Computed values

* LaAcFeN3 (space group P21/m): r2SCAN meta-GGA nearest-neighbour Fe–N distance 1.86 Å, nearest-neighbour La–N distance 2.39 Å, nearest-neighbour Ac–N distance 2.58 Å
* Cd(NH3)2Cl2 (space group C2/m): r2SCAN+rVV10 nearest-neighbour N–H distance 1.02 Å, nearest-neighbour Cd–N distance 2.25 Å, nearest-neighbour H–Cl distance 2.45 Å
* CLuRh3 (space group No. 221): r2SCAN meta-GGA nearest-neighbour Rh–C distance 2.06 Å, nearest-neighbour Lu–Rh distance 2.91 Å
* K4CePr3S8 (space group R-3m): r2SCAN+rVV10 nearest-neighbour Ce–S distance 2.87 Å, nearest-neighbour Pr–S distance 2.88 Å, nearest-neighbour K–S distance 3.21 Å
* HfKRbTe3 (space group No. 11): r2SCAN+rVV10 nearest-neighbour Hf–Te distance 2.73 Å, nearest-neighbour K–Te distance 3.40 Å, nearest-neighbour Rb–Te distance 3.59 Å
* Bi4Br2O9Te2 (space group No. 99): r2SCAN+rVV10 nearest-neighbour Te–O distance 1.86 Å, nearest-neighbour Bi–O distance 2.25 Å, nearest-neighbour Bi–Br distance 3.26 Å
* Al4Cu8La (space group No. 139): r2SCAN meta-GGA nearest-neighbour Cu–Al distance 2.51 Å, shortest Cu–Cu distance 2.51 Å, nearest-neighbour La–Cu distance 3.06 Å
* Mg2MnPd8 (space group C2/m): r2SCAN meta-GGA nearest-neighbour Mg–Pd distance 2.67 Å, nearest-neighbour Mn–Pd distance 2.70 Å, shortest Pd–Pd distance 2.74 Å